DFT results

the reaction Rh(acac)(CO)2* → Rh(CH3C(O)CHC(CH2)O)(CO)2* + H* on Rh(211) precovered with 4.5 Si per nm², 1.78 nm² cell, acac: acetylacetonate | RPBE//rev-vdW-DF2 | activation barrier from the adsorbed reactant 0.79 eV | energy of the transition state relative to the gas-phase reactant 0.06 eV | energy of the transition state less that on the clean surface, both relative to the gas 0.91 eV
the reaction Mo(PhEt)2* → Mo(cyclo[C(CHCH3)CHCHCHCHCH])(PhEt)* + H* on Mo(321) precovered with 7.8 H per nm², 1.67 nm² cell, PhEt: ethylbenzene | rev-vdW-DF2 (remark: this method missed its lab check on clean surfaces' barriers; an adsorbate's ring lies on the surface, and has nearly left its metal) | activation barrier from the adsorbed reactant 0.55 eV
dissociation of adsorbed AlH(CH3)2 into Al(CH3)2* and H* on Al-terminated RuAl(100) bearing 11.2 CO per nm², 1.07 nm² surface supercell | r²SCAN+rVV10//rev-vdW-DF2 (remark: the same calculation in rev-vdW-DF2 missed its lab check on clean surfaces' barriers; an adsorbed state may be short-lived; the surface itself rearranges; the layer rearranges into a higher form than its reference, and a lower one may exist) | activation barrier from the adsorbed reactant 1.00 eV
dissociation of adsorbed SiH2I2 into SiH2I* and I* on the Co/Si-terminated (100) surface of CoSi at an I precoverage of 5.1 nm⁻², 1.17 nm² surface supercell | optB88-vdW//rev-vdW-DF2 (remark: the same calculation in rev-vdW-DF2 missed its lab check on clean surfaces' barriers; it may split as it lands; the layer rearranges into a higher form than its reference, and a lower one may exist; the search may have missed a lower arrangement of the layer; only an estimate, as no saddle converged) | activation barrier from the adsorbed reactant 1.48 eV
splitting of surface-bound H2O2 into 2 surface-bound OH fragments on iridium(111) with a pre-existing oxygen coverage of 9.7 atoms per nm², 1.03 nm² surface supercell | optB88-vdW//rev-vdW-DF2 (remark: the same calculation in rev-vdW-DF2 missed its lab check on clean surfaces' barriers; the layer rearranges into a higher form than its reference, and a lower one may exist; a structure isn't fully relaxed; the search may have missed a lower arrangement of the layer) | activation barrier from the adsorbed reactant 0.17 eV | reverse activation barrier from the separately adsorbed products 1.84 eV
reaction H2* → 2 H* on Si-terminated tetragonal WSi2(112) precovered with 4.8 CH per nm², 1.24 nm² surface supercell | optB88-vdW//rev-vdW-DF2 (remark: the same calculation in rev-vdW-DF2 missed its lab check on clean surfaces' barriers; the surface itself rearranges) | activation barrier from the adsorbed reactant 0.69 eV | reverse activation barrier from the separately adsorbed products 2.00 eV | energy of the transition state relative to the gas-phase reactant 0.59 eV
the reaction Hf(NH2)Cp2Cl* → Hf(NH2)Cp2* + Cl* on Hf/N-terminated HfN(100) | r²SCAN+rVV10//rev-vdW-DF2 (remark: the same calculation in rev-vdW-DF2 missed its lab check) | activation barrier from the adsorbed reactant 0.22 eV
elementary step HCOOH* → CHOH* + O* on the Ru(10-15) surface precovered by 1.2 chd nm⁻², 1.69 nm² cell, chd: 1,3-cyclohexadiene | rev-vdW-DF2 (remark: this method missed its lab check on clean surfaces' barriers) | activation barrier from the adsorbed reactant 0.65 eV | reverse activation barrier from the separately adsorbed products 1.53 eV
HBr* → Br* + H* step on HfSi(210) terminated by Si (axes b < c < a) | RPBE//rev-vdW-DF2 (remark: the saddle is mainly another motion than the bond's breaking) | activation barrier from the adsorbed reactant 0.02 eV | energy of the transition state relative to the gas-phase reactant -0.16 eV
reaction AlCpI2* → AlCpI* + I* on Al/Co-terminated CoAl(110) | r²SCAN+rVV10//rev-vdW-DF2 (remark: the same calculation in rev-vdW-DF2 missed its lab check; a bond is so stretched that an adsorbate may be little more than its pieces; an adsorbate's ring lies on the surface, and has nearly left its metal; close to its periodic image, so may depend on the cell's size; the slab's lower magnetic state isn't used) | activation barrier from the adsorbed reactant 0.57 eV
CH3CH2CH2CH2* → CH3CH2CH2CH* + H* on Al/Cu-terminated θ-CuAl2(101) | optB88-vdW//rev-vdW-DF2 (remark: the same calculation in rev-vdW-DF2 missed its lab check) | activation barrier from the adsorbed reactant 1.36 eV
reaction SiH2I2* → SiH2I* + I* on Si-terminated tetragonal MoSi2(112) precovered with 3.6 (Cp) per nm², 1.65 nm² surface supercell | optB88-vdW//rev-vdW-DF2 (remark: the same calculation in rev-vdW-DF2 missed its lab check on clean surfaces' barriers; the layer rearranges into a higher form than its reference, and a lower one may exist; the search may have missed a lower arrangement of the layer) | activation barrier from the adsorbed reactant 1.11 eV | reverse activation barrier from the separately adsorbed products 1.11 eV | energy of the transition state relative to the gas-phase reactant 0.55 eV
splitting of surface-bound Si2H6 into surface-bound SiH3SiH2 and one hydrogen adatom on the Si termination of C54-TiSi2(111) precovered with CH3 at an areal density of 10.3 nm⁻², 1.36 nm² surface supercell | r²SCAN+rVV10//rev-vdW-DF2 (remark: the same calculation in rev-vdW-DF2 missed its lab check on clean surfaces' barriers; the surface itself rearranges; the layer rearranges into a lower form than its reference; an adsorbed state may be short-lived; the layer has a lower arrangement that the search missed; counts from the reactant's rearranged layer; may include a further rebuilding of the surface; the barrier may be too low, as DFT didn't follow the whole path) | activation barrier from the adsorbed reactant 2.52 eV
the reaction HN(CH3)2* → N(CH3)2* + H* on Pt(111) | r²SCAN+rVV10//rev-vdW-DF2 (remark: the same calculation in rev-vdW-DF2 missed its lab check) | activation barrier from the adsorbed reactant 1.27 eV | energy of the transition state relative to the gas-phase reactant -0.48 eV
reaction Cu(P(CH3)3)(Cp)* → Cu(cyclo[CCHCHCHCH])(P(CH3)3)* + H* on Cu(111) | r²SCAN+rVV10//rev-vdW-DF2 (remark: the same calculation in rev-vdW-DF2 missed its lab check) | activation barrier from the adsorbed reactant 1.28 eV | energy of the transition state relative to the gas-phase reactant -0.89 eV
reaction ZrCp2Cl2* → ZrCp2Cl* + Cl* on Si-terminated ZrSi2(021) (axes c < a < b) | RPBE//rev-vdW-DF2 (remark: DFT didn't follow the whole path; the reactant is unbound in this method, so this means little) | activation barrier from the adsorbed reactant 0.45 eV
reaction Al(C2H5)* → Al* + C2H5* on Al/Cu-terminated η2-CuAl(001) (axes b < c < a) | rev-vdW-DF2 (remark: this method missed its lab check) | activation barrier from the adsorbed reactant 0.32 eV
the reaction tmeda* → CH3N(CH3)CH2CHN(CH3)CH3* + H* on Co/Si-terminated CoSi2(110), tmeda: tetramethylethylenediamine | rev-vdW-DF2 (remark: this method missed its lab check) | activation barrier from the adsorbed reactant 0.90 eV | energy of the transition state relative to the gas-phase reactant -0.60 eV
the reaction Ni(iPr-dad)2* → Ni(CH3CH(CH3)NCHCHNC(CH3)CH3)(iPr-dad)* + H* on Al/Ni-terminated NiAl(110) precovered with 0.6 iPr-dad per nm², 1.64 nm² cell, iPr-dad: 1,4-diisopropyl-1,4-diazabutadiene | r²SCAN+rVV10//rev-vdW-DF2 (remark: the same calculation in rev-vdW-DF2 missed its lab check on clean surfaces' barriers) | activation barrier from the adsorbed reactant 0.51 eV | energy of the transition state less that on the clean surface, both relative to the gas 0.23 eV
hydrogen transfer to the surface (N(CH3)2* → CH3NCH2* + H*) on Si-terminated Mo3Si(110) with an initial Si adatom density of 11.8 nm⁻², 1.35 nm² surface supercell | r²SCAN+rVV10//rev-vdW-DF2 (remark: the same calculation in rev-vdW-DF2 missed its lab check on clean surfaces' barriers; the surface itself rearranges; the barrier may be too low, as DFT didn't follow the whole path) | activation barrier from the adsorbed reactant 1.59 eV | reverse activation barrier from the separately adsorbed products 1.67 eV
reaction AlCpCl2* → AlCpCl* + Cl* on Al-terminated D023-ZrAl3(110) | rev-vdW-DF2 (remark: this method missed its lab check) | activation barrier from the adsorbed reactant 0.07 eV | energy of the transition state relative to the gas-phase reactant -2.27 eV
reaction Ru(Me-amd)2(CO)2* → Ru(CH3NC(CH3)NCH2)(Me-amd)(CO)2* + H* on Ru/Si-terminated CsCl-type RuSi(110), Me-amd: N,N'-dimethylacetamidinate | rev-vdW-DF2 (remark: this method missed its lab check; the barrier may be too low, as DFT didn't follow the whole path) | activation barrier from the adsorbed reactant 1.01 eV | energy of the transition state relative to the gas-phase reactant -0.28 eV
SiCl3CH3* dissociation into CH3* and SiCl3* on Co(0001) | r²SCAN+rVV10//rev-vdW-DF2 (remark: the same calculation in rev-vdW-DF2 missed its lab check; the path may rise further; only an estimate, as no saddle converged; further bonds break past the saddle) | activation barrier from the adsorbed reactant 1.03 eV | energy of the transition state relative to the gas-phase reactant 0.44 eV